| Formula | Space group | Theory | Remark | Relative energy vs. I-42m ordering [meV per atom] |
|---|---|---|---|---|
| Cu2ZnSiTe4 | Aem2 | LAK | doubtful: it includes the strain energy of another functional's geometry | 3.061 |
| In3AlSb4 | Pmm2 | DFT (PBEsol) | - | 2.325 |
| Cu2CdGeTe4 | Ama2 | AM05 | doubtful: it includes the strain energy of another functional's geometry | 55.79 |
| MgBeZn2Se4 | Ama2 | PBE0 | doubtful: it includes the strain energy of another functional's geometry | 11.49 |
| Hg4SSeTe2 | P1 | r2SCAN meta-GGA | - | -3.708 |
| NaLi2AgI4 | I-4 | HSEsol | doubtful: it includes the strain energy of another functional's geometry | -0.632 |
| Zn2CrS4 | Aem2 | BEEF-vdW | doubtful: it includes the strain energy of another functional's geometry | 114.7 |
| Cu3AsS4 | Pc | r2SCAN+D4 | doubtful: it includes the strain energy of another functional's geometry | 62.40 |
| Cu2CdTiSe4 | Pmm2 | DFT (PBEsol) | - | 32.94 |
| ordered Hg0.75Zn0.25Te | Amm2 | Stillinger-Weber (force field) | - | 4.000 |
| CdHg2ZnS4 | Ama2 | MN15 | doubtful: it includes the strain energy of another functional's geometry | 13.76 |
| LiNaAl2Se4 | Pmm2 | M06-SX | doubtful: it includes the strain energy of another functional's geometry | -2.099 |